Simulation summary

Fe_6 on the α-cristobalite SiO2(101) surface, surface F concentration 4.9 nm⁻², lowest form found, unreacted with the surface
functional: rev-vdW-DF2
remark: the same calculation in r2SCAN+rVV10 missed its lab check; rests on an intact structure that is metastable against reacting with the surface
energy cost of splitting off one atom as an isolated adatom: 3.32 eV
binding energy relative to separate adsorbed clusters of 4 and 2 atoms (positive if bound): 3.97 eV
binding energy relative to separate adsorbed clusters of 3 and 3 atoms (positive if bound): 4.88 eV